ordered MgS₀.₅Se₀.₅ (P3m1, No. 156) by HSE06@PBE → computed band gap 3.68 eV
RbBiO₂ (C2/c, No. 15), (001) slab, 12.6-Å-thick slab by HSE06 → computed band gap 3.10 eV
Sb₄S₃SeTe₂ (Pm, No. 6) by LDA (remark: doubtful: the gap is so narrow that the bands may be crossed or inverted) → computed Eg^dir 0.140 eV
BiRuO₃ (R3c, No. 161), neutral Ru_Bi defect, simulation box of 30 atoms by PBEsol → mean radial displacement of the defect's first coordination shell (positive outward) -0.184 angstrom, max. displacement of host atoms 0.408 angstrom
CuAu-I Al₀.₅Ga₀.₅As, neutral Va_Al defect, 32-atom supercell, elemental reference states by MACE-MPA-0+D3(BJ) (machine-learned potential) → ΔEf 2.99 eV
TiMo₃N₄ (P6₃/mmc, No. 194) by WC → mean density of states in a window of roughly ±0.4 eV centred on EF 0.453 states/eV per atom
BaHfTe₃ (Pnma, No. 62), (100) slab, 8.0-Å-thick slab by PBEsol → surface energy per unit area 0.38 J m⁻²
ScRuP (P6̄2m, No. 189) by LDA → mean density of states in a window of roughly ±0.4 eV centred on EF 0.366 states/eV per atom
KMo₂AgC₂ (P6̄m2, No. 187), neutral Va_Mo defect, simulation box of 24 atoms by r2SCAN+rVV10 → mean density of states in a window of roughly ±0.4 eV centred on EF 0.528 states/eV per atom
LuTaO₄ (Pc, No. 7), (010) slab, 5.1-Å-thick slab by PBE → surface energy per unit area 0.75 J m⁻²
FeNiB₂ (Amm2, No. 38) by PBE → average volume per atom 8.0 Å3/atom
Zn₂CdMn₃Te₆ (P312, No. 149) by LDA (remark: not the ground state) → net spin moment 1.09 μ_B/atom
dhcp La, (0001) slab, 15.2-Å-thick slab by WC (remark: doubtful: it includes the strain energy of another functional's geometry) → surface energy per unit area 0.78 J m⁻²
CoAl₆ (C2/m, No. 12), (100) slab, 4.3-Å-thick slab by PBEsol → work function φ 4.31 eV
K₂S (Fm3̄m, No. 225) by r2SCAN → arithmetic mean of the Voigt and Reuss shear moduli 9.75 GPa, modulus of elasticity (Hill average) 25.19 GPa, elastic stiffness c11 34.95 GPa, elastic stiffness c12 12.74 GPa, elastic stiffness c44 8.94 GPa, Poisson's ratio from the Hill-averaged bulk and shear moduli 0.292
LiInAsCl (R3m, No. 160), I_Cl defect, sublattice concentration 1/7 by MACE-MPA-0+D3(BJ) (machine-learned potential) → energy of substitution 0.71 eV
Mg₂PdZn (P4/mmm, No. 123), (110) slab, 9.1-Å-thick slab by PET-OMAD-S (machine-learned potential) → surface energy per unit area 1.01 J m⁻²
Hf₂TiSe₆ (R3̄, No. 148) by PBE (remark: doubtful) → mean density of states in a window of roughly ±0.2 eV centred on EF 0.125 states/eV per atom
Fe₂PtNi (Pmmm, No. 47), (110) slab, 6.3-Å-thick slab by PBEsol → work function φ 5.10 eV
TaNb (Pm-3m) by r2SCAN → average volume per atom 18.1 Å3/atom
rock-salt NaBr (Fm3̄m, No. 225), (110) slab, 8.4-Å-thick slab by PBE (remark: doubtful: it includes the strain energy of another functional's geometry) → surface energy per unit area 0.24 J m⁻²; vs experimental value: NaBr (Fm-3m): surface energy = 0.178 J/m² ((001) face, extrapolated to 0 K, cleavage or contact angle)
Hf2Ti5IrSi8 (Pm), neutral Ti vacancy (site 1 of 5), 32-atom cell by PBEsol → mean radial displacement of the defect's first coordination shell (positive outward) -0.136 angstrom, max. displacement of host atoms 0.191 angstrom
ordered InBr₀.₇₅Cl₀.₂₅ (Cm, No. 8) by LDA (remark: doubtful: it includes the strain energy of another functional's geometry) → formation energy referenced to the Cmcm phases of InBr and InCl 6.356 meV per atom
YIn₃, slab model of the (111) surface, thickness t ≈ 11 Å by HSEsol (remark: doubtful: this k-mesh is coarse for a metal) → work function φ 3.91 eV
Hf3ZrMoWN6 (R3), neutral Zr vacancy, 48-atom cell by r2SCAN → mean density of states in a window of roughly ±0.4 eV centred on EF 0.384 states/eV per atom
In2AlSb3 (P3m1) by PET-OMAD-S (machine-learned potential) → E_form -0.08 eV atom⁻¹
Al₅Ga₃As₄Sb₄ (Pm, No. 6) by PET-MAD-S 1.6 (machine-learned potential) → aggregate compressional wave velocity VP 4.762 km/s, speed of sound (shear waves, polycrystal) 2.712 km/s, Debye temperature from elastic constants 302.7 K
InGaNAs (P3m1, No. 156), neutral Va_N defect, 36-atom supercell, elemental reference states by LDA (remark: doubtful: it includes the strain energy of another functional's geometry) → ΔEf 1.58 eV
Pb4S3Se (I4/mmm), Cl substituting for Se, 1 in 4 by PBE → unit-cell parameter a 6.076 angstrom, lattice constant c 12.10 angstrom, average of the 6 shortest interatomic distances from the doping site 3.125 angstrom, relative change in volume per atom 0.059 %
Ca, slab model of the (110) surface, thickness t ≈ 10 Å by PBE → mean density of states in a window of roughly ±0.2 eV centred on EF 1.367 states/eV per atom
2H-CaGe₂, (112̄0) slab, 8.0-Å-thick slab by PET-MAD-S 1.6 (machine-learned potential) → surface energy per unit area 0.93 J m⁻²
β-BaZn₂As₂ (I4/mmm, No. 139) by r2SCAN → mean density of states in a window of roughly ±0.4 eV centred on EF 0.036 states/eV per atom